DFT results

1. cation-codoped polar orthorhombic ZrO2 containing Sc (3.12% of cation sites) and V (3.12% of cation sites), fully relaxed, one Zr30ScVO64 special quasirandom structure (SQS), single-domain, x_1 along the long axis and x_3 along P, with P referenced to fluorite: PBEsol (remark: not checked against measurements) elastic tensor component C44 76 GPa, elastic tensor component C55 74 GPa, elastic tensor component C66 107 GPa
2. polar orthorhombic (Pca21) HfO2 with Gd on 12.5% of the cation sites and compensating vacancies on 3.12% of the O sites, (001) film at +2% biaxial strain, one quasi-random Hf28Gd4O62 cell, single domain, axis 1 the long one and 3 along the polarization as counted from fluorite: r²SCAN+rVV10 (remark: not checked against measurements) elastic tensor component C44 77 GPa, elastic tensor component C55 40 GPa, elastic tensor component C66 91 GPa
3. polar o-phase of ZrO2 (Pca2₁), single-domain (001) epitaxial film at +2% in-plane biaxial strain, 1 ∥ long axis, 3 ∥ polarization defined relative to the fluorite phase: r2SCAN (remark: not checked against measurements) elastic tensor component C44 81 GPa, elastic tensor component C55 61 GPa, elastic tensor component C66 94 GPa
4. polar Pca2₁ ZrO2 containing Dy on 12.5% of cation sites together with compensating O-site vacancies on 3.12% of O sites, fully relaxed, one Zr28Dy4O62 special quasirandom structure (SQS), single-domain, x_1 along the long axis and x_3 along P, with P referenced to fluorite: r2SCAN (remark: not checked against measurements; a more distorted form of the stress-free polar phase is lower) elastic tensor component C44 70 GPa, elastic tensor component C55 64 GPa, elastic tensor component C66 96 GPa
5. polar orthorhombic HfO2 (space group 29) with a cation-site C fraction of 3.12%, fully relaxed, one Hf31CO64 special quasirandom structure (SQS), single-domain, x_1 along the long axis and x_3 along P, with P referenced to fluorite: r2SCAN (remark: not checked against measurements) elastic tensor component C44 88 GPa, elastic tensor component C55 85 GPa, elastic tensor component C66 123 GPa
6. polar Pca2₁ HfO2 containing Ca on 3.12% of cation sites together with compensating O-site vacancies on 1.56% of O sites, Hf31CaO63 SQS (one configuration), (111) film, in-plane strain -3% biaxial, single domain, long axis labelled 1, polarization axis labelled 3 with its sense taken from the fluorite parent: r²SCAN+rVV10 (remark: not checked against measurements) elastic tensor component C44 96 GPa, elastic tensor component C55 99 GPa, elastic tensor component C66 137 GPa
7. polar orthorhombic (Pca21) Hf0.5Zr0.5O2 with Sr on 3.12% of the cation sites and compensating vacancies on 1.56% of the O sites, (001) film at 0% biaxial strain, one quasi-random Zr16Hf15SrO63 cell, single domain, axis 1 the long one and 3 along the polarization as counted from fluorite: LDA (remark: not checked against measurements) elastic tensor component C44 88 GPa, elastic tensor component C55 89 GPa, elastic tensor component C66 122 GPa
8. polar Pca2₁ ZrO2 containing Sr on 3.12% of cation sites together with compensating O-site vacancies on 1.56% of O sites, Zr31SrO63 SQS (one configuration), (111) film, in-plane strain 0% biaxial, single domain, long axis labelled 1, polarization axis labelled 3 with its sense taken from the fluorite parent: LDA (remark: not checked against measurements) elastic tensor component C44 83 GPa, elastic tensor component C55 85 GPa, elastic tensor component C66 116 GPa
9. polar Pca2₁ HfO2 containing Yb on 6.25% of cation sites together with compensating O-site vacancies on 1.56% of O sites, fully relaxed, one Hf30Yb2O63 special quasirandom structure (SQS), single-domain, x_1 along the long axis and x_3 along P, with P referenced to fluorite: r2SCAN (remark: not checked against measurements) elastic tensor component C44 90 GPa, elastic tensor component C55 82 GPa, elastic tensor component C66 122 GPa
10. polar Pca2₁ ZrO2 containing Sr on 3.12% of cation sites together with compensating O-site vacancies on 1.56% of O sites, fully relaxed, one Zr31SrO63 special quasirandom structure (SQS), single-domain, x_1 along the long axis and x_3 along P, with P referenced to fluorite: r²SCAN+rVV10 (remark: not checked against measurements) elastic tensor component C44 84 GPa, elastic tensor component C55 81 GPa, elastic tensor component C66 113 GPa
11. cation-codoped polar orthorhombic HfO2 containing Al (6.25% of cation sites) and Nb (6.25% of cation sites), Hf28Al2Nb2O64 SQS (one configuration), (001) film, in-plane strain -2% biaxial, single domain, long axis labelled 1, polarization axis labelled 3 with its sense taken from the fluorite parent: PBEsol (remark: not checked against measurements) elastic tensor component C44 90 GPa, elastic tensor component C55 92 GPa, elastic tensor component C66 120 GPa
12. polar Pca2₁ HfO2 containing Ba on 6.25% of cation sites together with compensating O-site vacancies on 3.12% of O sites, fully relaxed, one Hf30Ba2O62 special quasirandom structure (SQS), single-domain, x_1 along the long axis and x_3 along P, with P referenced to fluorite: PBEsol (remark: not checked against measurements) elastic tensor component C44 86 GPa, elastic tensor component C55 77 GPa, elastic tensor component C66 104 GPa
13. polar orthorhombic (Pca21) HfO2 with Ca on 6.25% of the cation sites and compensating vacancies on 3.12% of the O sites, (001) film at +2% biaxial strain, one quasi-random Hf30Ca2O62 cell, single domain, axis 1 the long one and 3 along the polarization as counted from fluorite: r2SCAN (remark: not checked against measurements) elastic tensor component C44 80 GPa, elastic tensor component C55 51 GPa, elastic tensor component C66 89 GPa
14. polar orthorhombic (Pca21) ZrO2 with Sc on 12.5% of the cation sites and Ta on 12.5% of the cation sites, stress-free, one quasi-random Zr24Sc4Ta4O64 cell, single domain, axis 1 the long one and 3 along the polarization as counted from fluorite: HSE06 (remark: not checked against measurements) elastic tensor component C44 88 GPa, elastic tensor component C55 77 GPa, elastic tensor component C66 119 GPa
15. polar orthorhombic (Pca21) Hf0.5Zr0.5O2 with Si on 6.25% of the cation sites, (111) film at 0% biaxial strain, one quasi-random Hf15Zr15Si2O64 cell, single domain, axis 1 the long one and 3 along the polarization as counted from fluorite: LDA (remark: not checked against measurements) elastic tensor component C44 69 GPa, elastic tensor component C55 40 GPa, elastic tensor component C66 100 GPa
16. polar Pca2₁ HfO2 containing Sr on 3.12% of cation sites together with compensating O-site vacancies on 1.56% of O sites, Hf31SrO63 SQS (one configuration), (111) film, in-plane strain 0% biaxial, single domain, long axis labelled 1, polarization axis labelled 3 with its sense taken from the fluorite parent: r2SCAN (remark: not checked against measurements) elastic tensor component C44 93 GPa, elastic tensor component C55 85 GPa, elastic tensor component C66 122 GPa
17. cation-codoped polar orthorhombic ZrO2 containing Gd (6.25% of cation sites) and Nb (6.25% of cation sites), fully relaxed, one Zr28Gd2Nb2O64 special quasirandom structure (SQS), single-domain, x_1 along the long axis and x_3 along P, with P referenced to fluorite: HSE06 (remark: not checked against measurements) elastic tensor component C44 85 GPa, elastic tensor component C55 75 GPa, elastic tensor component C66 114 GPa
18. polar Pca2₁ HfO2 containing Y on 6.25% of cation sites together with compensating O-site vacancies on 1.56% of O sites, Hf30Y2O63 SQS (one configuration), (001) film, in-plane strain +3% biaxial, single domain, long axis labelled 1, polarization axis labelled 3 with its sense taken from the fluorite parent: PBEsol (remark: not checked against measurements) elastic tensor component C44 76 GPa, elastic tensor component C55 37 GPa, elastic tensor component C66 82 GPa
19. cation-codoped polar orthorhombic Hf0.5Zr0.5O2 containing Y (3.12% of cation sites) and Ta (3.12% of cation sites), fully relaxed, one Hf15Zr15YTaO64 special quasirandom structure (SQS), single-domain, x_1 along the long axis and x_3 along P, with P referenced to fluorite: PBEsol (remark: not checked against measurements) elastic tensor component C44 85 GPa, elastic tensor component C55 87 GPa, elastic tensor component C66 126 GPa
20. polar orthorhombic (Pca21) ZrO2 with Ba on 3.12% of the cation sites and compensating vacancies on 1.56% of the O sites, (111) film at -1% biaxial strain, one quasi-random Zr31BaO63 cell, single domain, axis 1 the long one and 3 along the polarization as counted from fluorite: PBEsol (remark: not checked against measurements) elastic tensor component C44 81 GPa, elastic tensor component C55 83 GPa, elastic tensor component C66 112 GPa
21. polar orthorhombic ZrO2 (space group 29) with a cation-site Ge fraction of 3.12%, fully relaxed, one Zr31GeO64 special quasirandom structure (SQS), single-domain, x_1 along the long axis and x_3 along P, with P referenced to fluorite: LDA (remark: not checked against measurements) elastic tensor component C44 83 GPa, elastic tensor component C55 86 GPa, elastic tensor component C66 123 GPa
22. polar Pca2₁ Hf0.5Zr0.5O2 containing Cd on 3.12% of cation sites together with compensating O-site vacancies on 1.56% of O sites, fully relaxed, one Zr16Hf15CdO63 special quasirandom structure (SQS), single-domain, x_1 along the long axis and x_3 along P, with P referenced to fluorite: r2SCAN (remark: not checked against measurements) elastic tensor component C44 85 GPa, elastic tensor component C55 81 GPa, elastic tensor component C66 117 GPa
23. cation-codoped polar orthorhombic ZrO2 containing Ga (3.12% of cation sites) and Nb (3.12% of cation sites), fully relaxed, one Zr30GaNbO64 special quasirandom structure (SQS), single-domain, x_1 along the long axis and x_3 along P, with P referenced to fluorite: HSE06 (remark: not checked against measurements) elastic tensor component C44 84 GPa, elastic tensor component C55 74 GPa, elastic tensor component C66 113 GPa
24. polar Pca2₁ HfO2 containing Gd on 6.25% of cation sites together with compensating O-site vacancies on 1.56% of O sites, fully relaxed, one Hf30Gd2O63 special quasirandom structure (SQS), single-domain, x_1 along the long axis and x_3 along P, with P referenced to fluorite: HSE06 (remark: not checked against measurements) elastic tensor component C44 92 GPa, elastic tensor component C55 78 GPa, elastic tensor component C66 118 GPa
25. polar orthorhombic (Pca21) ZrO2 with C on 6.25% of the cation sites, stress-free, one quasi-random Zr30C2O64 cell, single domain, axis 1 the long one and 3 along the polarization as counted from fluorite: r²SCAN+rVV10 (remark: not checked against measurements) elastic tensor component C44 74 GPa, elastic tensor component C55 72 GPa, elastic tensor component C66 102 GPa
26. polar orthorhombic (Pca21) ZrO2 with N on 3.12% of the anion sites and compensating vacancies on 1.56% of the O sites, (111) film at -2% biaxial strain, Zr32O61N2 cell, single domain, axis 1 the long one and 3 along the polarization as counted from fluorite: LDA (remark: not checked against measurements) elastic tensor component C44 82 GPa, elastic tensor component C55 85 GPa, elastic tensor component C66 123 GPa
27. polar orthorhombic (Pca21) HfO2 with Si on 6.25% of the cation sites, (111) film at -2% biaxial strain, one quasi-random Hf30Si2O64 cell, single domain, axis 1 the long one and 3 along the polarization as counted from fluorite: PBEsol (remark: not checked against measurements) elastic tensor component C44 84 GPa, elastic tensor component C55 45 GPa, elastic tensor component C66 110 GPa
28. polar orthorhombic (Pca21) HfO2 with Sr on 6.25% of the cation sites and compensating vacancies on 3.12% of the O sites, (001) film at +2% biaxial strain, one quasi-random Hf30Sr2O62 cell, single domain, axis 1 the long one and 3 along the polarization as counted from fluorite: PBEsol (remark: not checked against measurements) elastic tensor component C44 78 GPa, elastic tensor component C55 56 GPa, elastic tensor component C66 86 GPa
29. polar orthorhombic (Pca21) Hf0.5Zr0.5O2 with Ga on 12.5% of the cation sites and compensating vacancies on 3.12% of the O sites, stress-free, one quasi-random Hf14Zr14Ga4O62 cell, single domain, axis 1 the long one and 3 along the polarization as counted from fluorite: PBEsol (remark: not checked against measurements) elastic tensor component C44 67 GPa, elastic tensor component C55 52 GPa, elastic tensor component C66 80 GPa
30. polar orthorhombic (Pca21) HfO2 with Gd on 3.12% of the cation sites and Ta on 3.12% of the cation sites, stress-free, one quasi-random Hf30GdTaO64 cell, single domain, axis 1 the long one and 3 along the polarization as counted from fluorite: r²SCAN+rVV10 (remark: not checked against measurements) elastic tensor component C44 97 GPa, elastic tensor component C55 97 GPa, elastic tensor component C66 139 GPa
31. polar Pca2₁ HfO2 containing Sc on 6.25% of cation sites together with compensating O-site vacancies on 1.56% of O sites, Hf30Sc2O63 SQS (one configuration), (111) film, in-plane strain -2% biaxial, single domain, long axis labelled 1, polarization axis labelled 3 with its sense taken from the fluorite parent: r2SCAN (remark: not checked against measurements) elastic tensor component C44 93 GPa, elastic tensor component C55 95 GPa, elastic tensor component C66 134 GPa
32. Pca21-phase ZrO2 doped with 12.5% La and 6.25% Si (cation-site basis) and containing 3.12% compensating O vacancies (O-site basis), fully relaxed, one Zr26La4Si2O62 special quasirandom structure (SQS), single-domain, x_1 along the long axis and x_3 along P, with P referenced to fluorite: r²SCAN+rVV10 (remark: not checked against measurements; the polar phase is strongly distorted) elastic tensor component C44 60 GPa, elastic tensor component C55 49 GPa, elastic tensor component C66 74 GPa